[LAK on r2SCAN geometries] amorphous InGaZnO4 of low density (4.75 g/cm³), O atom (neighbours Zn at 1.93 Å (which has 4 O), In at 2.02 Å (4 O), In at 2.19 Å (5 O); 3.36 Å from the defect) at an O vacancy (charge +1; the missing O was bonded to 2 In and 1 Ga; nearest metals Ga at 1.8 Å, In at 2.1 Å, Zn at 3.3 Å, In at 3.5 Å and In at 3.7 Å) (remark: not checked against measurements; a learned potential made the glass; this form is never the stable one in HSE06): contact hyperfine parameter for O-17 = -28.5 MHz, smallest-magnitude principal value of the ¹⁷O hyperfine tensor = -16.8 MHz, intermediate-magnitude principal component of the oxygen-17 hyperfine interaction = -17.3 MHz, largest-magnitude principal component of the oxygen-17 hyperfine interaction = -51.5 MHz